{"formula": "TaNb2P3", "sg": "Cm", "case": "Cm order with 42% unlike pairs", "xc": "DFT-PBE", "remark": "doubtful: it includes the strain energy of another functional's geometry", "energy relative to the Cm ordering with 25% unlike pairs [meV/atom]": -0.370}